We ran r2SCAN on interstitial C neighboring a Sb substitutional in diamond cubic Si (Fd-3m) (charge -1, Cs symmetry, local vibrational mode: the 2nd highest of 3) and found that its harmonic wavenumber is 851 cm-1, its harmonic wavenumber (64-site cell, one k-point) is 840 cm-1, its harmonic wavenumber (¹³C in place of ¹²C at the defect's C) is 826 cm-1 and its harmonic wavenumber (³⁰Si in place of ²⁸Si at a Si 1.79 Å from the defect's C) is 847 cm-1.